Calculations on Ga on Al's site at the antiphase boundary on (110) in RuAl (Pm-3m) (with a shift of 1/2[1-11], after sliding sideways from the ideal structure) with r2SCAN (remark: not checked against measurements) yield a segregation energy (on the site nearest the fault plane, negative if bound) of -0.054 eV. Calculations on a C atom (in CH3; bonded to 3 H, and to 3 Mo of the surface) of the adsorbed product of the step AlMe3 → AlMe2* + Me* on Mo(110) (clean surface) (surface concentration Γ = 0.89 nm⁻²) with r²SCAN+rVV10 (remark: the product may have lower forms) yield a shortest bond length C-H of 1.11 Å, a longest bond length C-H of 1.12 Å, a shortest bond length C-Mo (to the surface) of 2.29 Å, a longest bond length C-Mo (to the surface) of 2.43 Å and a height above the adsorbate-free surface's top heavy atom of 1.7 Å. Calculations on a (100) slab in vacuum with 6 cation layers cleaved from bulk rock-salt GaN (space group Fm-3m) (no adsorbates) with r²SCAN+rVV10 (remark: not checked against measurements; the k-mesh can miss a band edge) yield an ionisation energy (mean of both faces) of 4.82 eV, an electron affinity (mean of both faces) of 4.20 eV and a theoretical band gap (counting any surface states) of 0.62 eV. Calculations on Si–O scission (cluster: Si(CH₃)₂(OH)-OSiH₃, model for: low-k OSG, etchant: aq. HF₂⁻) (1 M etchant, 3 more waters treated explicitly, associative channel) with ωB97M-V/SMD//B3LYP-D4 (remark: this method missed its lab check) yield a Gibbs energy of the reactant complex relative to the separated reactants (25 °C) of 18.3 kJ/mol, a Gibbs energy of the first transition state relative to the separated reactants (Si-F forms, 25 °C) of 70.0 kJ/mol, a Gibbs energy of the intermediate relative to the separated reactants (adduct, 25 °C) of 61.0 kJ/mol, a Gibbs energy of the second transition state relative to the separated reactants (Si-O breaks and H transfer, 25 °C) of 61.3 kJ/mol and a Gibbs energy of the product complex relative to the separated reactants (25 °C) of 18.1 kJ/mol. Calculations on Cr on Ti's site in anatase TiO2 (I41/amd) (in its lowest form at each charge) with DD-r²SCAN (remark: not checked against measurements) yield a relaxation volume (charge +1, Fermi level at the valence band top) of -1.3 Å³ and a relaxation volume (charge +1, Fermi level at the conduction band bottom) of -1.6 Å³. With r²SCAN+rVV10, we obtain for layered hexagonal (held flat) GaN with Dy on 33.3% of the cation sites (stress-free, one quasi-random Ga32Dy16N48 cell) a volume per cation site of 26.13 Å³ and a c/a ratio of 1.365. Calculations on an isolated system of one neutral oxygen atom and one neutral calcium atom (lowest state found, repulsive part of V(R), classical collision of moving O with stationary Ca, lab-frame projectile energy) with scalar-relativistic r²SCAN (remark: not checked against measurements) yield a nuclear stopping cross section (at 140 eV) of 117 eV Å², a nuclear stopping cross section (at 420 eV) of 209 eV Å², a nuclear stopping cross section (at 1399 eV) of 319 eV Å² and a nuclear stopping cross section (at 4198 eV) of 381 eV Å². Calculations on the monoclinic P21/c phase of Hf₀.₅Zr₀.₅O₂ with 4.69% uncompensated vacancies on the O sublattice (fully relaxed Hf₁₆Zr₁₆O₆₁ supercell, one special quasi-random structure) with r2SCAN (remark: not checked against measurements) yield a mean static permittivity (at fixed strain) of 19.3, a mean optical permittivity of 5.37, a lowest principal static permittivity (at fixed strain) of 15.8, a middle principal static permittivity (at fixed strain) of 19.8 and a highest principal static permittivity (at fixed strain) of 22.2. Calculations on oxygen-vacancy–hydrogen complex near the amorphous SiO₂/amorphous InGaZnO₄ interface (model no. 2) (a-SiO₂ side of interface 1, d = 1.7 Å) with TASK (remark: one site in one model; shallow levels aren't counted; the passivant doesn't stay bonded at the defect; includes a wider rearrangement of the stack; its depth differs with its charge) yield a stable charge with the Fermi level at the VBM of amorphous InGaZnO4 of 3 e and a stable charge with the Fermi level at the CBM of amorphous InGaZnO4 of -1 e. With r²SCAN+rVV10//rev-vdW-DF2, we obtain for SiOC(CF3)(CHC(CF3)(O)) adsorbed on Ir(211) (remark: the same calculation in rev-vdW-DF2 missed its lab check) a formation energy (against H2O(g), CH4(g), SiH4(g), HF(g) and H2(g)) of 4.89 eV. With HSE06, we obtain for a Pt dopant on an Al site in rhombohedral perovskite LaAlO₃ (remark: this charge state isn't settled) a distance from the Pt atom to its nearest neighbour, O (charge +2) of 1.92 Å, a displacement of the Pt atom from the lattice site (charge +2) of 0.00 Å, a distance from the Pt atom to its nearest neighbour, O (charge +1) of 1.97 Å, a displacement of the Pt atom from the lattice site (charge +1) of 0.00 Å, a distance from the Pt atom to its nearest neighbour, O (charge 0) of 2.00 Å and a displacement of the Pt atom from the lattice site (charge 0) of 0.00 Å. With PBEsol on r²SCAN geometries, we obtain for Se-site As at the (111) ISF in ZnSe (F4̄3m, No. 216) (net charge -1 e) (remark: not checked against measurements) a segregation energy (on the site nearest the fault plane, negative if bound, from the side of the polar fault on which the guest's energy is lower) of 0.024 eV and a segregation energy (on the lowest site near the fault, negative if bound, from the side of the polar fault on which the guest's energy is lower) of 0.006 eV.